Simulation summary

Measurements on Sn (Fd-3m) find a C11 of 69.1 GPa (α (diamond cubic)), a C12 of 29 GPa (diamond) and a C44 of 36.2 GPa (gray tin). Measurements on Sn (I41/amd) find a shear modulus of 20 GPa. Measurements on Sn (body-centred tetragonal, I41/amd) find a Young's modulus of 55 GPa.
Task: estimate the vdW-DF-cx result for alpha-elemental tin [Fd$\bar{3}$m, #227].
Answer: electronic density of states near the Fermi level (within about 0.2 eV) 0.071 states/eV per atom, Voigt–Reuss–Hill shear modulus 20.88 GPa, VRH Young's modulus 53.55 GPa, C$_{11}$ 60.38 GPa, C$_{12}$ 31.42 GPa and C$_{44}$ 26.68 GPa

Q: What does LDA give for AuSb$_2$ (gold diantimonide) [Fm$\bar{3}$m, #225]?
A: The mean Fermi velocity ⟨v$_F$⟩ is 11.45 10⁵ m/s, the C$_{11}$ is 103.3 GPa, the C$_{12}$ is 82.35 GPa and the C$_{44}$ is -6.00 GPa.

Task: estimate the PBEsol result for Mg2PI [P3m1].
Answer: computed electronic band gap 1.07 eV

Q: What does MEAM (force field) give for PdCo [P$\bar{6}$m2, #187] (+2.4% strain along [11$\bar{2}$0], no Poisson relaxation)?
A: The strain energy per atom is 7.301 meV/atom and the uniaxial stress (tension positive) is 7.119 GPa.